Simulation summary

an independent-particle absorption spectrum (r2SCAN+rVV10, shifted to HSE06's gap) run on Y3HgInCl12 in Cm finished: birefringence at 589 nm = 0.151, refractive index at 589 nm = 1.88, calculated height of the onset of absorption above the band gap = 1.98 eV